First-principles data

| Crystal | Space group | System | Functional | Remark | Result |
|---|---|---|---|---|---|
| Fe4HfGe6(001) surface | I-42m, No. 121 | d_slab = 4.3 Å | PBEsol+SOC | - | E_vac − EF 4.41 eV |
| Al5RhY | P4/mmm, No. 123 | - | mBEEF | doubtful | N(E) within ~0.4 eV of EF 0.240 states/eV per atom |